{"compound": "NaCl-type InAs", "system": "(110) slab, film 12.0 angstroms in thickness", "observed": "InAs (F-43m): surface energy 0.43 J/m² (single crystal, (110) face, indentation)", "method": "r2SCAN", "surface energy [J/m2]": 0.59}
{"compound": "LaY2ScO6 (lanthanum yttrium scandium oxide)", "space_group": "Cm", "system": "(010) slab, film 7.4 angstroms in thickness", "method": "vdW-DF-C09", "ionization potential [eV]": 4.42}
{"compound": "InGa3Al4As8", "space_group": "C2", "method": "r2SCAN", "lattice constant a [Å]": 11.45, "lattice constant b [Å]": 11.46, "lattice constant c [Å]": 8.096}
{"compound": "CoPt5", "space_group": "P4/mmm", "method": "EAM (force field)", "remark": "without LO-TO splitting", "highest zone-center phonon [cm-1]": 233}
{"compound": "Pd3Au13 intermetallic", "space_group": "Amm2", "system": "V_Au^{×} (site 3 of 7), cell size N_atoms = 32", "method": "HSE06", "density of states within about 0.4 eV of the Fermi level [states/eV per atom]": 0.237}
{"compound": "Mn2FeTaO6", "space_group": "R3", "method": "r2SCAN", "lattice constant a [Å]": 5.223, "lattice constant c [Å]": 14.01}
{"compound": "HfNiAuAl", "space_group": "P-3m1", "system": "(10-10) surface, 3.7 Å film", "method": "TM", "work function [eV]": 3.97}
{"compound": "laitakarite (Bi4Se3)", "space_group": "R-3m", "system": "P_Bi (3-fold site), substituted fraction x = 1/16", "method": "r2SCAN+rVV10", "lattice constant a [Å]": 4.234, "lattice constant c [Å]": 40.74, "mean distance from the doped site to its 3 nearest neighbours [Å]": 2.686, "change in volume per atom [%]": -1.545}
{"compound": "Nb4Ir5Zn", "space_group": "P4/mmm", "method": "MACE-MPA-0 (machine-learned potential)", "remark": "without LO-TO splitting", "highest zone-center phonon [cm-1]": 206}
{"compound": "In2Rb2As2O", "space_group": "C2/m", "system": "(010) slab, film 10.7 angstroms in thickness", "method": "r2SCAN", "surface energy [J/m2]": 0.55}
{"compound": "Ge3Si2C", "space_group": "P3m1", "system": "Si_Ge^{×} (next to 1 C), cell size N_atoms = 54", "method": "r2SCAN", "mean outward shift of the defect site's first shell of neighbours [Å]": -0.044, "largest shift of a host atom [Å]": 0.055}
{"compound": "SnTiS2Se2", "space_group": "Imm2", "system": "(110) slab, film 10.2 angstroms in thickness", "method": "r2SCAN", "mean distance to the nearest neighbour [Å]": 2.450, "distance between the film's outermost nuclei [Å]": 8.575, "shortest distance between two atoms [Å]": 2.273}